With MACE-MPA-0 (machine-learned potential), we obtain for chalcopyrite ZnSiAs₂ (at 2 GPa) an average volume per atom of 22 Å3/atom.
With DFT-PBEsol, we obtain for In2AsSb [Pmn21] an average volume per atom of 31 Å3/atom.